Simulation summary

TaCoNiRu (space group Pmmm) was studied in r²SCAN, where its net magnetization equals 0.38 μ_B/atom.
AgMn₂PaO₆ (space group R3) was studied in r2SCAN+U, where its net magnetization equals 0.80 μ_B/atom.
Within r2SCAN+U, Ca₃AcTi₄O₁₂ (space group Pm) is found to have a net magnetization of 0.05 μ_B/atom.
Within r²SCAN, Fe₂Si (space group Cmcm) is found to have a net magnetization of 1.52 μ_B/atom.
MnMoO₃(SeO₃)·H₂O (space group P-1) was studied in r2SCAN+U, where its net magnetization equals 0.00 μ_B/atom.
CuCrZrSe₄ (space group Imma) was studied in r²SCAN, where its net magnetization equals 0.00 μ_B/atom.
Within r2SCAN+U, Ba₂SrFeO₆ (space group Fm-3m) is found to have a net magnetization of 0.40 μ_B/atom.
Within r²SCAN, Ti12Nb6Ir (space group R-3) is found to have a net magnetization of 0.00 μ_B/atom.
Mn₂NiCuN (space group P4/mmm) was studied in r²SCAN, where its net magnetization equals 0.00 μ_B/atom.
V8Cr2Ir (space group C2/m) was studied in r²SCAN, where its net magnetization equals 0.00 μ_B/atom.
Cs3Y2PaS6 (space group C2/m) was studied in r2SCAN+rVV10, where its net magnetization equals 0.00 μ_B/atom.
Within r²SCAN, FrGd2F7 (space group Cmmm) is found to have a net magnetization of 0.00 μ_B/atom.